r2SCAN+rVV10 gives Ge-site Pt (PtGe) in cristobalite-like germanium(IV) selenide (I-42d) a nearest-neighbour Pt–Se distance, charge state -3 of 2.46 Å, an off-centre displacement of the Pt atom at charge -3 of 0.61 Å, a nearest-neighbour Pt–Se distance, charge state -4 of 2.47 Å and an off-centre displacement of the Pt atom at charge -4 of 0.81 Å.